Calculated properties

1. elementary step CH$_{3}$OH* → CH$_{3}$* + OH* over Rh(211) at a (Cp) precoverage of 1.7 per nm², slab cell with a surface area of 1.78 nm²: harmonic transition-state theory on rev-vdW-DF2 (remark: this method missed its lab check on clean surfaces' barriers; the layer rearranges into a higher form than its reference, and a lower one may exist; the search may have missed a lower arrangement of the layer) base-10 logarithm of the forward reaction rate constant in s⁻¹ at 200 °C -3.0, base-10 logarithm of the forward reaction rate constant in s⁻¹ at 300 °C -0.2, base-10 logarithm of the forward reaction rate constant in s⁻¹ at 400 °C 1.8, log10 of the reverse reaction rate per site in s⁻¹ at unit coverages and 300 °C -9.2, common logarithm of the reaction probability per surface collision from the gas phase at 300 °C, layer blocking not included -10.7
2. reaction Ir(EtCp)(cod)* → Ir(cyclo[C(CHCH3)CHCHCHCH])(cod)* + H* on Ir(111) precovered with 3.7 CO per nm², 1.61 nm² cell, cod: 1,5-cyclooctadiene: harmonic transition-state theory on optB88-vdW//rev-vdW-DF2 (remark: the same calculation in rev-vdW-DF2 missed its lab check on clean surfaces' barriers; may be too fast, as any rise to the separated fragments isn't counted) base-10 logarithm of the forward reaction rate constant in s⁻¹ at 200 °C 5.4, base-10 logarithm of the forward reaction rate constant in s⁻¹ at 300 °C 6.8, base-10 logarithm of the forward reaction rate constant in s⁻¹ at 400 °C 7.7